According to DFT (r2SCAN), the substitutional-interstitial Ta-O pair (Ta on the Nb site) in cubic Nb (Im-3m) (108-site supercell, 2.24 Å apart, sharing 4 host neighbours, O beside 5 Nb) has a shortest O-Nb interatomic distance of 2.06 angstrom.

At the DFT (r2SCAN) level, oxygen trapped by the niobium vacancy in hexagonal NbN (P-6m2) (O next to 2 Nb and 4 N) shows a shortest O-Nb interatomic distance of 1.90 angstrom, a shortest O-N interatomic distance of 2.35 angstrom and an off-centre distance of oxygen from the closest ideal niobium site (vacated) of 1.36 angstrom.